| Formula | Case | Method | Remark | E$_{a}$(from adsorbed state, 250 °C) in the Arrhenius rate law [eV] | lg(k/s⁻¹) for the reaction starting from the adsorbed state, 250 °C | log10 of the rate constant of the reverse reaction in s⁻¹ at 250 °C | log10 of the fraction of impinging molecules that react at 250 °C |
|---|---|---|---|---|---|---|---|
| amorphous HfO2 with 6.7 OH per nm² | reaction [C8H17S]* + Hf(NMe2)4 → NMe2* + [C8H17S]Hf(NMe2)3 (Hf(NMe2)4 = tetrakis(dimethylamido)hafnium) at a full inhibitor layer of 1-octanethiol (bound by OctSH + OH* → C8H17S* + H2O; 4.2 per nm²), 1.19 nm² cell, gas at 10 Pa | transition-state theory on optB88-vdW//r2SCAN+rVV10 | not checked against measurements; a higher saddle may lie on the way; from a constrained structure, not a true saddle; one patch of a glass that a learned potential made; with estimated vibrations | 3.04 | -21.8 | 12.9 | -33.3 |